Calculated properties

We ran PBEsol+D3(BJ) on the (11-20) face of ordered Cd₀.₅Hg₀.₅Te (P3m1) (4.6 Å film) and found that its calculated smallest direct gap is 2.207 eV.
When the (110) surface of YScInN3 (I4mm) (4.7 Å film) is calculated with PBEsol, the calculated smallest direct gap is 0.595 eV.
When the (110) face of Y₂Sc₃N₅ (I4/mmm) (9.3 Å film) is calculated with PBEsol (remark: doubtful: the gap is so narrow that the bands may be crossed or inverted), the calculated smallest direct gap is 0.016 eV.
When the (010) face of Mg₂Be₄P₃N (Cm) (7.0 Å film) is calculated with PBEsol, the calculated smallest direct gap is 1.520 eV.